Simulation summary

Crystal, System, Method, Remark, Core-level Al 2p3/2 binding-energy shift (relative to the substrate's own line) [eV]
bare AlN (10-10) substrate, "surface Al atom (bonded to 3 N, and to F of the adsorbate; 0.1 Å below the adsorbate-free surface's top heavy atom) beside intact adsorbed SF6, adsorbate coverage of 1.08 per nm²", PBEsol ΔSCF on r²SCAN+rVV10 geometries, "its lab check passed, but had no case like this; at best metastable, as a reacted form is lower", 0.85
amorphous Al2O3 with 7.2 F atoms/nm², "surface Al atom (bonded to F and 4 O, and to S of the adsorbate; 1.8 Å below the adsorbate-free surface's top heavy atom) beside intact adsorbed H2S, adsorbate coverage of 0.90 per nm²", PBEsol ΔSCF on r²SCAN+rVV10 geometries, "its lab check passed, but had no case like this; one small patch, and a learned potential made the glass; the surface is metastable, as it has a lower form; a bond of the surface opens", 0.50